{"compound": "intermetallic VAgAl2", "space_group": "No. 123", "system": "(110) slab, slab thickness = 9.7 Å", "method": "WC", "mean density of states in a window of roughly ±0.2 eV centred on E_F [states/eV per atom]": 0.436}